Simulation summary

| Formula | Symmetry | Case | Functional | Ionization energy [eV] | experimental value |
|---|---|---|---|---|---|
| MoO3 (molybdenum trioxide) | Cmcm | (010) slab, outermost layer O, subsurface Mo, from the bulk band edges | r2SCAN+rVV10 | 8.3 | MoO3 (Pnma): ionisation energy 9.5 eV |
| orthorhombic magnesium metasilicate perovskite | - | (010) slab, outermost layer MgO, subsurface O, from the bulk band edges | DFT (r2SCAN) | 5.7 | - |
| GdY15O24 | C2 | (001) surface, ending in YO2 over O, 2 Y, O, YO2, YO3 and GdY, from the bulk band edges | DFT (r2SCAN) | 5.2 | - |
| Gd2GeO5 | Pnma | (210) slab, outermost layer 3 O, subsurface 2 O, from the bulk band edges | DFT (r2SCAN) | 6.2 | - |
| Ti4Gd2O11 | C2/c | (10-1) slab, outermost layer O, subsurface O and Gd, from the bulk band edges | hybrid DFT (HSE06) | 8.3 | - |
| Ag2W2O7 | P-1 | (011) surface, ending in Ag over O, from the bulk band edges | DFT (r2SCAN) | 5.8 | - |
| Al4MnZnSe8 | P-4 | (100) slab, outermost layer Se, subsurface Se (out of 3 Se) and ZnAl2, from the bulk band edges | hybrid DFT (HSE06) | 7.4 | - |
| Ag2CuPS4 | I-4 | (112) surface, ending in S over 2 S, from the bulk band edges | DFT (r2SCAN) | 5.8 | - |